Calculated properties

SnSi2O6 in C2
functional: PBE
smallest first-neighbour distance of silicon: 1.638 angstrom
longest center-to-vertex distance in the Si coordination polyhedron: 1.652 angstrom

monoclinic palladium nickel silicide PdNi7Si8 in No. 6
functional: PBE
smallest first-neighbour distance of silicon: 2.254 angstrom
longest center-to-vertex distance in the Si coordination polyhedron: 2.789 angstrom

GeSiO4 in P21
functional: r2SCAN
smallest first-neighbour distance of silicon: 1.602 angstrom
longest center-to-vertex distance in the Si coordination polyhedron: 1.625 angstrom

monoclinic O4SiSn in No. 4
functional: PBEsol
smallest first-neighbour distance of silicon: 1.624 angstrom
longest center-to-vertex distance in the Si coordination polyhedron: 1.644 angstrom